Calculated properties

1. a single Ni adatom at a close-packed step of Mo(110): transition-state theory on PBEsol with r²SCAN+rVV10's prefactor (remark: the same calculation in r2SCAN+rVV10 missed its lab check on barriers) adatom jump rate per path on the terrace at 25 °C 21000 s⁻¹, adatom jump rate per path on the terrace at 100 °C 780000 s⁻¹, adatom jump rate per path on the terrace at 250 °C 4.9e+07 s⁻¹, adatom jump rate per path on the terrace at 400 °C 4.8e+08 s⁻¹
2. single Rh adatom at an A-type step on Rh(111) with Bi in every other edge site: transition-state theory on r²SCAN+rVV10 with PBEsol's prefactor (remark: this method missed its lab check on barriers; the adatom is metastable, as it's lower once it enters or rearranges the surface; the slab's magnetism may be an artefact; the added element's arrangement is assumed; only a scale, as the barrier is under 3 kT) adatom jump rate per path on the terrace at 250 °C 1.3e+11 s⁻¹, adatom jump rate per path on the terrace at 400 °C 2.3e+11 s⁻¹